compound & space group & method & result \\
\hline
CsGdZnTe3 & Cmcm & DFT (PBEsol) & site-resolved spin magnetic moment of Gd 6.89 μ_B \\
CsGdHgSe$_3$ & Cmcm & rVV10 & site-resolved spin magnetic moment of Gd 6.88 μ_B \\
Gd-211 (Gd211) & - & HSEsol & site-resolved spin magnetic moment of Gd 6.87 μ_B; site-resolved spin magnetic moment of Cu 0.70 μ_B \\
gadolinium monosilicide & Pnma & DFT (r2SCAN) & site-resolved spin magnetic moment of Gd 7.22 μ_B \\